Computed values

D023 MnPd3 (I4/mmm) by r2SCAN -> net magnetization 0.00 Bohr magnetons per atom
Ba$_{3}$AlAs$_{3}$ (Cmce, orthorhombic) by DD-r2SCANH with spin-orbit coupling -> DD-r²SCANH direct–fundamental gap difference E$_{g}$,dir − E$_{g}$ 0.02 eV
LuBi$_{3}$O$_{6}$ (Ia$\bar{3}$, cubic) by HSE06 -> calculated direct gap E$_{g}$^dir 3.58 eV
Y$_{2}$Pd$_{6}$Al (C2/m, monoclinic) by r2SCAN+rVV10 -> formation enthalpy -0.87 eV/atom
LiMgCuAl (F$\bar{4}$3m, cubic) by r2SCAN, harmonic -> lowest Γ-point optical phonon frequency (r2SCAN, negative if imaginary) 179 1/cm, max. phonon frequency at q = 0 (r2SCAN, without NAC) 421 1/cm, lowest cell-doubling phonon frequency (r2SCAN, negative if imaginary) 106 1/cm, largest imaginary phonon frequency (r2SCAN, given as negative, 0 if none) 0 1/cm, maximum phonon frequency (r2SCAN) 438 1/cm, centre of gravity of the r²SCAN vibrational density of states 245 1/cm
Zn3Al2Se6 (R3) by HSE06 -> calculated direct gap E$_{g}$^dir 2.92 eV
K$_{2}$MgSiO$_{4}$ (Pca2$_{1}$, orthorhombic) by a calculation of effective masses (r2SCAN on HSE06's structure, without spin-orbit coupling) -> energy separation between the CBM and the opposite-spin conduction band edge 0.00 eV, interband spacing to the next-higher band at the electron band edge 1.10 eV, smallest energy separation to the next band among states near the valence band maximum 0.00 eV, lowest hole effective mass in any crystal direction 8.38 m₀, m$_{h}$* along the heaviest direction 31.59 m₀, energy separation between the VBM and the opposite-spin valence band edge 0.00 eV
NiGaSn (F$\bar{4}$3m, cubic) by r2SCAN -> formation enthalpy -0.24 eV/atom
PbHf7(CN2)16 (C2) by r2SCANh -> formation enthalpy -0.49 eV/atom
La$_{4}$SnO$_{8}$ (C2/m, monoclinic) by r2SCAN+U+rVV10 -> net magnetization 0.00 Bohr magnetons per atom
TaRu$_{7}$ (P$\bar{6}$m2, hexagonal), N$_{\mathrm{i}}$ defect by r2SCAN -> binding energy (BE) of one additional N atom -0.31 eV, ΔV on adding one N atom 7.2 Å^3, difference in total cell magnetic moment (with minus without one interstitial N atom) 0.00 Bohr magnetons
Ba$_{3}$TiO$_{5}$ (I4/mcm, tetragonal) by r2SCAN+rVV10 -> atomic volume 17.4 Å³ per atom
ScCoAl (Cmcm, orthorhombic) by r2SCAN -> largest local moment 1.46 Bohr magnetons, magnetic polarization J 0.00 T, unsigned degree of spin polarisation at E$_{F}$ 0.00 %, FM stabilisation energy against the most favourable competing order -30 meV per magnetic atom
Ca$_{5}$Au$_{3}$ (I4/mcm, tetragonal), (001) surface plane by r2SCAN -> E$_{surf}$ 0.58 J/m²
C11b FeAl$_{2}$ by r2SCAN, harmonic -> lowest Γ-point optical phonon frequency (r2SCAN, negative if imaginary) 273 1/cm, max. phonon frequency at q = 0 (r2SCAN, without NAC) 471 1/cm, lowest cell-doubling phonon frequency (r2SCAN, negative if imaginary) 167 1/cm, largest imaginary phonon frequency (r2SCAN, given as negative, 0 if none) 0 1/cm, maximum phonon frequency (r2SCAN) 471 1/cm, centre of gravity of the r²SCAN vibrational density of states 292 1/cm
tricalcium dinitride (C2/m, monoclinic) by r2SCAN+rVV10 -> calculated energy gap 1.92 eV [expt.: Ca3N2 (α, anti-bixbyite, Ia-3): band gap = 1.55 eV]
Mg$_{2}$MnSbO$_{6}$ (P1, triclinic) by r2SCAN+U -> formation enthalpy -2.33 eV/atom
ZnBe2Se3 (Cc) by r2SCAN+rVV10 -> net magnetization 0.00 Bohr magnetons per atom
Ga31TcSb8As24 (R3m) by r2SCAN+rVV10 -> formation enthalpy -0.32 eV/atom
Ag2In2Te3Se (C2), interstitial S by the study of a defect (r2SCAN+rVV10, against HSE06's band edges) -> defect formation enthalpy at mid-gap E$_{F}$ under the growth conditions most favourable to the defect 1.47 eV, midgap interstitial formation energy E$_{form}$ relative to the elemental phase 0.94 eV
TbNiZn (P$\bar{6}$2m, hexagonal) by r2SCAN -> B$_{0}$ 95 GPa
GdNa2KBr6 (R3) by r2SCAN -> shear modulus 7 GPa, elastic modulus (E) 18 GPa
Cu$_{2}$HgSiTeS$_{3}$ (Cm, monoclinic) by r2SCAN -> formation enthalpy -0.38 eV/atom
InMo3S3 (P63/m), (10-10) surface by r2SCAN -> E$_{surf}$ 0.12 J/m²
stannite Cu$_{2}$CdSnTe$_{4}$ by r2SCAN -> B$_{0}$ 49 GPa
Ti$_{4}$Rh$_{3}$ (I4/mmm, tetragonal), neutral V$_{\mathrm{Rh}}$ defect by r2SCAN -> M$_{tot}$(with vacancy) − M$_{tot}$(pristine) 0.00 Bohr magnetons
rock-salt PbSe (Fm-3m), neutral Se vacancy, Se-rich by r2SCAN -> ΔE$_{f}$ 2.56 eV
CsCl-type CaCd by r2SCAN -> shear modulus 20 GPa, elastic modulus (E) 50 GPa
Ba$_{8}$La$_{15}$CrO$_{32}$ (R$\bar{3}$m, rhombohedral), (10$\bar{1}$1) surface plane by r2SCAN -> E$_{surf}$ 0.77 J/m²
MnCdBi (P4/nmm, tetragonal) by r2SCAN -> elongation of the equilibrium crystal habit 1, flatness of the crystal's equilibrium form 1.47, surface area fraction of the dominant form on the equilibrium crystal shape 37 %, average surface energy of the equilibrium crystal shape 0.47 J/m², formation energy of a 5 nm nanoparticle 0.108 eV/atom, Wadell sphericity of the Wulff polyhedron 0.91
Nb$_{2}$Sb$_{4}$O$_{15}$ (P2$_{1}$, monoclinic) by an optimally tuned hybrid (PBE-based) -> tuned short-range Fock exchange fraction α 23.1 %, spread of the Wannier function used for tuning 0.98 Å²
Ti2Ni3Rh3 (Pmmm), (112) surface by r2SCAN (remark: on (112), O next to Ni and Ti, H to Rh and Ti) -> r2SCAN final-state (FS) energy of H$_{2}$O split into neighbouring adsorbates -2.29 eV